Simulation summary

GGA-PBEsol predicts that Si diffusion along the bcc-W Σ13 (510)[001] symmetrical tilt grain boundary (remark: the same calculation in r2SCAN missed its lab check; may depend on the cell's width) has a migration barrier of the pair of substitutional Si and a vacancy on W sites (along [001]) of 2.27 eV and a migration barrier of the Si interstitial or interstitialcy (along [1-50]) of 5.19 eV.